harmonic transition-state theory on rev-vdW-DF2 predicts that SiH2Cl2* → SiH2Cl* + Cl* on Si-terminated CoSi2(111) with 9.0 Cl nm⁻² preadsorbed (cell cross-section 1.12 nm^2) (remark: this method missed its lab check on clean surfaces' barriers; the surface itself rearranges; the layer rearranges into a higher form than its reference, and a lower one may exist; the barrier may be too high, as the path starts above the reactants' lowest state; may include a further rebuilding of the surface) has a log10 of the reverse rate coefficient in s⁻¹ per surface site at 300 °C, for unit coverages of the reacting species of -3.7.

DD-r2SCAN gives a C interstitial (C_{i}) in m-ZrO2 (net magnetization 0 μB (q = 0), 1 μB (q = -1), metastable geometry for q = 0) (remark: one charge is never the lowest (negative U); a lower electronic state was found; such values missed their lab check) an energy released on relaxing charge state 0 from the equilibrium geometry of charge state -1 to its own of 1.54 eV, a dimensionless Huang–Rhys coupling constant S for the defect relaxing in charge state 0 from its charge -1 geometry of 39, an effective phonon energy at charge 0, 0/-1 configuration coordinate of 35 meV, an energy released on relaxing charge state -1 from the equilibrium geometry of charge state 0 to its own of 1.44 eV, a dimensionless Huang–Rhys coupling constant S for the defect relaxing in charge state -1 from its charge 0 geometry of 32 and an effective phonon energy at charge -1, 0/-1 configuration coordinate of 40 meV.